First-principles data

We ran r2SCAN on CaGd2B6C3 (space group R-3m, rhombohedral) and found that its formation energy is -0.45 eV/atom.

When ErAgW2O8 (space group C2/m, monoclinic) is calculated with HSE06, the formation energy is -2.30 eV/atom.